[r2SCAN+rVV10] PbVO3Br in Pca21: calculated bandgap energy = 1.54 eV
[r2SCAN+rVV10] (100) PtSbS surface in P2₁3: E_vac − E_VBM = 5.05 eV
[HSE (33% exact exchange) defect energies in mass action] GaAs, doped with 10^19.2 cm⁻³ Zn, grown at 850 °C with anion share 0.48: log₁₀ of the valence-band hole concentration in cm⁻³ = 19.20, decimal logarithm of the solubility in atoms per cubic centimetre = 20.00, dopant chemical potential relative to saturation = -0.374 eV
[r2SCAN+rVV10] LaWO₄Cl in Pnma: mean atomic volume = 15.7 Å³ per atom
[r²SCAN] LaNiGe in P6̄m2: mean atomic volume = 21.3 Å³ per atom
[r²SCAN] La2Ir3Ga in R-3m, (01-12) surface: specific surface energy = 1.25 J/m²
[r2SCAN+rVV10] CuAlI4 in I-4: D_calc = 4.68 g/cm3, energy relative to competing phases = -24 meV/atom, cohesive energy per atom = 2.86 eV atom⁻¹
[r2SCAN+rVV10] (0001) Mo₂N₃ surface in P3̄m1: specific surface energy = 1.52 J/m²
[r²SCAN] BaAgBi in P4/nmm: net magnetic moment μ = 0.00 μB/atom
[r²SCAN] Ba3Ta2O8 in R-3m: D_calc = 6.59 g/cm3, energy relative to competing phases = 51 meV/atom, cohesive energy per atom = 6.68 eV atom⁻¹
[GGA-PBE] (112̄1) BaAu surface in P6̄m2: work function Φ = 2.23 eV
[r²SCAN] CaCu5-type EuCu₅, H in an interstitial position: single-atom hydrogen binding energy in the host = 0.04 eV, volume change on inserting one H atom = 2.1 Å^3, change in total cell magnetisation on addition of one hydrogen atom = -0.11 μB
[HSE] Li₅Pb₂Cl₁₃ in P1̄: calculated bandgap energy = 2.38 eV
[r2SCAN+rVV10] (0001) PbMg₂I₆ surface in P3̄m1: E_vac − E_VBM = 6.14 eV
[r2SCAN+U] RbFeO₂ in Fd3̄m: net magnetic moment μ = 0.00 μB/atom
[PBEsol] GaN: GaN with 3 Be and 2 H added, and 3 Ga removed, in charge state −1, structure 491b73: energy relative to the starting structure = -1.46 eV
[GGA-PBE] inverse perovskite Ba3PbO in Pm-3m, (211) surface: work function Φ = 2.17 eV
[r²SCAN] TaSiSb in P4/nmm, (001) surface: E_a(H₂(g) dissociative adsorption, r2SCAN) = 1.07 eV, transition-state energy E_TS for dissociative adsorption of H₂ (r²SCAN) = 1.07 eV, DFT-r2SCAN energy of side-by-side H₂ dissociation products = 0.64 eV
[r2SCAN+rVV10] Cs₂LiScBr₆ in P6̄m2: D_calc = 4.09 g/cm3, energy relative to competing phases = 37 meV/atom, cohesive energy per atom = 3.62 eV atom⁻¹
[HSE] Mg₃AlP₃ in P2₁/c: calculated bandgap energy = 2.78 eV
[r2SCAN+rVV10] NaHf₂ZrN₄ in R3m: D_calc = 8.87 g/cm3, energy relative to competing phases = 51 meV/atom, cohesive energy per atom = 6.70 eV atom⁻¹, D(E_F) = 0.16 per eV per atom
[GGA-PBE] (110) La₂Fe surface in P4₂/mnm, non-spin-polarized: specific surface energy = 0.64 J/m²
[r2SCAN+rVV10] PaOI₂ in R3m: mean atomic volume = 27.1 Å³ per atom
[r2SCAN+rVV10] ordered Mg₀.₂₅Zn₀.₇₅Te in Pnma: net magnetic moment μ = 0.00 μB/atom